DFT results

transition state for the gas-phase protolysis reaction TaBr3F2 + HF → TaBr2F3 + HBr, along the singlet reaction coordinate
functional: ωB97X-D3(BJ)
length of the breaking Ta–Br bond: 2.75 angstrom
Ta-Br Mayer bond order (breaking bond): 0.51
length of the breaking H–F bond: 1.24 angstrom
H-F Mayer bond order (breaking bond): 0.34
Ta-F distance (forming bond): 2.07 angstrom
MBO(Ta···F) for the bond being formed: 0.58

gas-phase conversion of Ta(NH2)Br4 to Ta(NH2)2Br3 via protonolysis by NH3 with release of HBr
functional: ωB97X-D3(BJ)
length of the reacting Ta–Br bond in the first reactant: 2.47 angstrom
Ta–Br Mayer bond order in the first reactant (reacting bond): 1.08
atomic charge of Ta in the first reactant from Hirshfeld population analysis: 0.55 e
separation between the H and N atoms of the second reactant's reacting bond: 1.01 angstrom
Mayer bond order of the reacting H-N bond in the second reactant: 1.00